Computed values

Ta3B (space group Pmmn, orthorhombic), compare: mixture; BEEF-vdW; BEEF-vdW formation energy: -0.412 eV atom⁻¹; BEEF-vdW ensemble standard deviation of the formation energy: 0.064 eV atom⁻¹; ensemble spread of the energy of decomposition into competing phases: 14 meV atom⁻¹; ensemble fraction with E < E(competing-phase mixture): 13 %
Li3Te2 (space group P-1), compare: mixture; BEEF-vdW; BEEF-vdW formation energy: -0.888 eV atom⁻¹; BEEF-vdW ensemble standard deviation of the formation energy: 0.095 eV atom⁻¹; ensemble spread of the energy of decomposition into competing phases: 5 meV atom⁻¹; ensemble fraction with E < E(competing-phase mixture): 0.00 %
MgB2O4 (space group C2/c), compare: mixture; BEEF-vdW; BEEF-vdW formation energy: -2.501 eV atom⁻¹; BEEF-vdW ensemble standard deviation of the formation energy: 0.247 eV atom⁻¹; ensemble spread of the energy of decomposition into competing phases: 29 meV atom⁻¹; ensemble fraction with E < E(competing-phase mixture): 1 %
RuSnPd2Te6 (space group P2/m, monoclinic), compare: mixture; BEEF-vdW; BEEF-vdW formation energy: -0.272 eV atom⁻¹; BEEF-vdW ensemble standard deviation of the formation energy: 0.075 eV atom⁻¹; ensemble spread of the energy of decomposition into competing phases: 5 meV atom⁻¹; ensemble fraction with E < E(competing-phase mixture): 0.00 %
YPtAuCd (space group F-43m), compare: mixture; BEEF-vdW; BEEF-vdW formation energy: -0.762 eV atom⁻¹; BEEF-vdW ensemble standard deviation of the formation energy: 0.108 eV atom⁻¹; ensemble spread of the energy of decomposition into competing phases: 31 meV atom⁻¹; ensemble fraction with E < E(competing-phase mixture): 52 %
Bi2PdMn2 (space group F-43m, cubic), compare: mixture; BEEF-vdW; BEEF-vdW formation energy: 0.048 eV atom⁻¹; BEEF-vdW ensemble standard deviation of the formation energy: 0.201 eV atom⁻¹; ensemble spread of the energy of decomposition into competing phases: 53 meV atom⁻¹; ensemble fraction with E < E(competing-phase mixture): 0.00 %
NbTi3Ge2 (space group Pmm2, orthorhombic), compare: mixture; BEEF-vdW; BEEF-vdW formation energy: -0.570 eV atom⁻¹; BEEF-vdW ensemble standard deviation of the formation energy: 0.105 eV atom⁻¹; ensemble spread of the energy of decomposition into competing phases: 16 meV atom⁻¹; ensemble fraction with E < E(competing-phase mixture): 47 %
ScCa2S3 (space group P-3m1, trigonal), compare: mixture; BEEF-vdW; BEEF-vdW formation energy: -2.082 eV atom⁻¹; BEEF-vdW ensemble standard deviation of the formation energy: 0.222 eV atom⁻¹; ensemble spread of the energy of decomposition into competing phases: 20 meV atom⁻¹; ensemble fraction with E < E(competing-phase mixture): 1 %
NbCoSr3N4 (space group P21/c, monoclinic), compare: mixture; BEEF-vdW; BEEF-vdW formation energy: -0.854 eV atom⁻¹; BEEF-vdW ensemble standard deviation of the formation energy: 0.243 eV atom⁻¹; ensemble spread of the energy of decomposition into competing phases: 9 meV atom⁻¹; ensemble fraction with E < E(competing-phase mixture): 0.00 %
BeNa2O2 (space group Ibam, orthorhombic), compare: mixture; BEEF-vdW; BEEF-vdW formation energy: -1.914 eV atom⁻¹; BEEF-vdW ensemble standard deviation of the formation energy: 0.273 eV atom⁻¹; ensemble spread of the energy of decomposition into competing phases: 14 meV atom⁻¹; ensemble fraction with E < E(competing-phase mixture): 32 %
Ga2ZnSiN4 (space group Pmn21, orthorhombic), compare: mixture; BEEF-vdW; BEEF-vdW formation energy: -0.560 eV atom⁻¹; BEEF-vdW ensemble standard deviation of the formation energy: 0.133 eV atom⁻¹; ensemble spread of the energy of decomposition into competing phases: 1 meV atom⁻¹; ensemble fraction with E < E(competing-phase mixture): 2 %